Formula & Space group & Case & experiment & Theory & Remark & Result \\
\hline
rhombohedral CrSiTe$_{3}$ & R$\bar{3}$, rhombohedral & freestanding sheet, 2-layer & - & r2SCAN+D3(BJ) & - & electron affinity (EA) 4.5 eV \\
tetragonal SrBaNb$_{2}$O$_{6}$ & P4/mmm, tetragonal & fluorine incorporated on the oxygen sublattice (site 2 of 2), with 8.33% fluorine & - & GGA-PBEsol & - & density of electronic states g(E) within roughly 0.4 eV on either side of the Fermi level 0.255 states/eV per atom \\
RbKTc2O8 & I-4 & - & - & SevenNet-l3i5 (machine-learned potential) & - & transverse wave speed c$_{T}$ in a polycrystalline solid 1.611 km s⁻¹; Θ$_{D}$ (elastic) 199.2 K \\
orthorhombic ordered TiSi$_{0.5}$Ge$_{0.5}$ & Pmma, orthorhombic & - & - & rev-vdW-DF2 & - & density of electronic states g(E) within roughly 0.4 eV on either side of the Fermi level 0.619 states/eV per atom \\
orthorhombic GeSc$_{2}$Se$_{2}$Te$_{2}$ & Imm2, orthorhombic & - & - & GGA-PBEsol & - & ΔE$_{f}$ -1.0 eV/atom \\
rhombohedral Ba$_{2}$N & R$\bar{3}$m, rhombohedral & (11$\bar{2}$0) surface plane, thickness t = 5.9 Å & - & GGA-PBEsol & - & density of electronic states g(E) within roughly 0.2 eV on either side of the Fermi level 0.587 states/eV per atom \\
rhombohedral ordered Mg$_{0.75}$Zn$_{0.25}$O & R$\bar{3}$m, rhombohedral & neutral interstitial oxygen, pure-element reservoirs, 32-atom supercell & - & MACE-MPA-0 (machine-learned potential) & - & ΔE$_{f}$ 2.2 eV \\
rhombohedral Li$_{2}$NbBiO$_{6}$ & R$\bar{3}$, rhombohedral & neutral missing lithium atom, 40-atom host supercell & - & GGA-PBE & - & total spin magnetic moment of the cell 1 μ_B; maximum local spin moment 0.170 μ_B \\
rhombohedral NiFeSb & R3m, rhombohedral & - & - & r²SCAN & - & maximum local spin moment 3.295 μ_B \\
CoSbS & P213 & (001) surface, 8.8 Å film & - & PET-OMat-S (machine-learned potential) & - & surface energy 0.8 J m⁻² \\
tetragonal ordered Cd$_{0.5}$Zn$_{0.5}$S & P$\bar{4}$m2, tetragonal & silver incorporated on the cadmium sublattice, 1 out of 8 & - & GGA-PBE & - & substitution energy E$_{sub}$ 1.9 eV \\
Na5LiF6 & P-3m1 & neutral F vacancy (site 2 of 3), 36-atom cell & - & vdW-DF-cx & doubtful & total spin magnetic moment of the cell 1 μ_B \\
monoclinic SnPtS$_{2}$Se$_{2}$ & Pm, monoclinic & freestanding sheet, 1-layer-thick film & - & PBE+D3(BJ) & - & cleavage energy 0.5 J m⁻² \\
rhombohedral GaTe & R3m, rhombohedral & freestanding sheet, 2-layer & GaTe (C2/m): ionisation energy 4.95 eV & optB88-vdW & - & ionization potential 5.1 eV \\
monoclinic MoW$_{2}$S$_{6}$ & Cm, monoclinic & freestanding sheet, 2-layer & - & LDA & doubtful & electron affinity (EA) 4.4 eV \\
monoclinic SnGeC$_{2}$Si$_{8}$ & Cm, monoclinic & - & - & PET-OMat-S (machine-learned potential) & - & atomic volume 18 Å³/atom \\